Simulation summary

crystal; system; theory; average length of the Pt–O bonds [Å]; average length of the Pt–N bonds [Å]; min. intermol. C-H dist. [Å]; min. intermol. F-H dist. [Å]; nearest H–H distance between neighbouring molecules [Å]; min. intermol. Pt-C dist. [Å]
solid Pt(C8H8F6NO2)2 (C8H8F6NO2 has SMILES COCCN=C(C=C([O-])C(F)(F)F)C(F)(F)F); molecular crystal (hypothetical), prototype: Pd analogue, space group: P-1, f.u. per primitive cell: 2, disorder: approximated by an ordered model; rev-vdW-DF2; 1.997; 2.042; 2.74; 2.47; 2.23; 3.47